180° wall with an (010) wall plane in the polar o-phase (Pca2_1) of HfO$_{2}$, with the tetragonal pattern reversed and the polar layers in register, which is locally Pbca, strained across the polar axis by +3% along a and 0% along b / r2SCAN+rVV10 (remark: not checked against measurements) / calculated band-gap energy (of a single domain, on the supercell's k-mesh): 4.99 eV / calculated band-gap energy (with the walls, on the supercell's k-mesh): 4.87 eV / ΔE$_{v}$ (relative to single domain): 0.00 eV / conduction band edge relative to a single domain's: -0.13 eV